Zr2PdMn3Al2 (P3m1) (spins ferromagnetic) was studied in PBEsol, where its formation energy equals -0.19 eV/atom.

In3Ga3Al4P6Sb4 (Cm) was studied in r2SCAN, where its formation energy equals -0.33 eV/atom.

monoclinic Fe6PtPd (Cm) was studied in PBEsol, where its formation energy equals 0.04 eV/atom.

orthorhombic CaRhFeAsP (Imm2) was studied in LDA (remark: doubtful: it relaxed to a cell whose proportions differ from the given one's by over 8%), where its formation energy equals -0.88 eV/atom.

hexagonal PtCu6Ge (P-6m2) was studied in MS1, where its formation energy equals -0.10 eV/atom.

Within PET-MAD-S 1.6 (machine-learned potential), tetragonal Ag2CdSiS4 (I-42m) is found to have a formation energy of -0.58 eV/atom.

Within LAK, monoclinic Al4N3P (Cm) (remark: doubtful: it includes the strain energy of another functional's geometry) is found to have a formation energy of -1.08 eV/atom.

1T-titanium diselenide was studied in PET-MAD-S 1.6 (machine-learned potential) (remark: doubtful: it includes the strain energy of another functional's geometry), where its formation energy equals -1.31 eV/atom.

Within LDA, orthorhombic Ti3Rh (Cmcm) is found to have a formation energy of -0.48 eV/atom.

tetragonal ZrTaCoSi2 (I-4m2) was studied in r2SCAN, where its formation energy equals -0.46 eV/atom.

Within r2SCAN, tetragonal Ta4Pt5Pd (P4/mmm) is found to have a formation energy of -0.61 eV/atom.

Within rVV10, monoclinic C6H4BClF3PO2 (C2/c) is found to have a formation energy of -0.77 eV/atom.